Calculated properties

| Formula | Symmetry | System | Method | Remark | Result | observed |
|---|---|---|---|---|---|---|
| RuWO5 | Amm2 | (100)-plane biaxial strain: +0.75% | DFT (r2SCAN) | - | mean density of states in a window of roughly ±0.2 eV centred on E_F 0.231 states/eV per atom; E_strained − E_unstrained 1.959 meV atom⁻¹; average in-plane stress (tensile positive) 3.707 GPa | - |
| Ni4SnSb | P4mm | - | DFT (PBEsol) | - | mean density of states in a window of roughly ±0.2 eV centred on E_F 0.673 states/eV per atom | - |
| LuGa2Al2 | I4/mmm | (001)-plane biaxial strain: -1% | WC | doubtful | mean density of states in a window of roughly ±0.2 eV centred on E_F 0.365 states/eV per atom | - |
| PuZn2 | P6/mmm | - | WC | - | mean density of states in a window of roughly ±0.2 eV centred on E_F 1.624 states/eV per atom; average electron speed at the Fermi level 1.504 10⁵ m/s; spin polarization near the Fermi level 70.83 %; maximum site-projected spin moment 4.903 Bohr magnetons | - |
| In2BAs3 | I4/mmm | - | hybrid DFT (HSE06) | doubtful | mean density of states in a window of roughly ±0.2 eV centred on E_F 0.394 states/eV per atom | - |
| TiZnPb2 | P4/mmm | - | LDA (VWN) | - | mean density of states in a window of roughly ±0.2 eV centred on E_F 0.674 states/eV per atom | - |
| ordered LaCuAl0.5In0.5Ga2 | Pmm2 | (100)-plane biaxial strain: +0.75% | vdW-DF-C09 | - | mean density of states in a window of roughly ±0.2 eV centred on E_F 0.287 states/eV per atom | - |
| VNi7Ge2 | I4/mmm | at 2 GPa | MS2 | - | mean density of states in a window of roughly ±0.2 eV centred on E_F 0.446 states/eV per atom | - |
| rutile IrO2 | - | under +1.12% shear between [100] and [001] | DFT (PBEsol) | - | mean density of states in a window of roughly ±0.2 eV centred on E_F 0.468 states/eV per atom; E_strained − E_unstrained 0.462 meV atom⁻¹; shear stress 1.257 GPa | - |
| TaOsAgO6 | P312 | +2% biaxial strain in (0001), no Poisson relaxation | DFT (PBEsol) | - | mean density of states in a window of roughly ±0.2 eV centred on E_F 0.463 states/eV per atom; spin polarization near the Fermi level 32.16 %; maximum site-projected spin moment 1.208 Bohr magnetons; E_strained − E_unstrained 8.449 meV atom⁻¹; average in-plane stress (tensile positive) 5.792 GPa | - |
| Nb2Se | P4/nmm | (001)-plane biaxial strain: +2% | r2SCAN+D3(BJ) | - | mean density of states in a window of roughly ±0.2 eV centred on E_F 0.560 states/eV per atom; E_strained − E_unstrained 15.86 meV atom⁻¹; average in-plane stress (tensile positive) 6.627 GPa | - |
| V4TiC5 | R-3m | - | DFT (PBEsol) | - | mean density of states in a window of roughly ±0.2 eV centred on E_F 0.419 states/eV per atom | - |
| ZrNb2Ti3Ge2Si | Amm2 | +2.4% biaxial strain in the (010) plane | DFT (r2SCAN) | - | mean density of states in a window of roughly ±0.2 eV centred on E_F 0.312 states/eV per atom; E_strained − E_unstrained 16.64 meV atom⁻¹; average in-plane stress (tensile positive) 6.519 GPa | - |
| VSe | P63/mmc | - | LDA+SOC | not the ground state | mean density of states in a window of roughly ±0.2 eV centred on E_F 1.239 states/eV per atom; maximum site-projected spin moment 2.064 Bohr magnetons; maximum absolute local orbital moment 0.043 Bohr magnetons | - |
| La2AlTe | R-3m | - | DFT (r2SCAN) | - | mean density of states in a window of roughly ±0.2 eV centred on E_F 0.521 states/eV per atom; average electron speed at the Fermi level 4.254 10⁵ m/s; G_VRH 22.63 GPa; Young's modulus (Voigt–Reuss–Hill average) 58.81 GPa; elastic stiffness constant C11 74.08 GPa; elastic stiffness constant C12 24.65 GPa | - |
| CoPt | P-3m1 | constrained to the CoNi lattice | DFT (r2SCAN) | - | mean density of states in a window of roughly ±0.2 eV centred on E_F 0.504 states/eV per atom; average electron speed at the Fermi level 6.476 10⁵ m/s; spin polarization near the Fermi level -43.86 %; maximum site-projected spin moment 1.837 Bohr magnetons | unstrained CoPt (CuAuI type, P4/mmm): ordered moment = 1.6 μB (for Co, ordered) |
| NpPd2Si2 | I4/mmm | (110)-plane biaxial strain: +1.2% | PBEsol+SOC | not the ground state | mean density of states in a window of roughly ±0.2 eV centred on E_F 1.524 states/eV per atom; maximum site-projected spin moment 3.105 Bohr magnetons; maximum absolute local orbital moment 3.098 Bohr magnetons | - |
| Y2Ni4AlGe3 | P-4m2 | - | hybrid DFT (HSE06) | - | mean density of states in a window of roughly ±0.2 eV centred on E_F 0.437 states/eV per atom | - |
| PdCoPt4 | Pmmm | - | DFT-LDA | - | mean density of states in a window of roughly ±0.2 eV centred on E_F 1.474 states/eV per atom; spin polarization near the Fermi level -16.15 %; maximum site-projected spin moment 1.879 Bohr magnetons | - |
| TiZr2C2 | Immm | (001)-plane biaxial strain: +2% | r2SCAN+SOC | - | mean density of states in a window of roughly ±0.2 eV centred on E_F 0.508 states/eV per atom | - |
| Ta3Zn | Pm-3n | constrained to the Ta3Au lattice | DFT-LDA | doubtful | mean density of states in a window of roughly ±0.2 eV centred on E_F 1.319 states/eV per atom | - |
| Ir7Al3 | C2/m | (010)-plane biaxial strain: +2% | DFT (PBEsol) | - | mean density of states in a window of roughly ±0.2 eV centred on E_F 0.649 states/eV per atom; E_strained − E_unstrained 12.64 meV atom⁻¹ | - |
| Hf3Ge2 | P4/mbm | - | DFT (r2SCAN) | - | mean density of states in a window of roughly ±0.2 eV centred on E_F 0.611 states/eV per atom | - |
| Sc5Sb4Se | I4/m | on the lattice of Sc5Sb4Te | SOGGA | - | mean density of states in a window of roughly ±0.2 eV centred on E_F 0.282 states/eV per atom | - |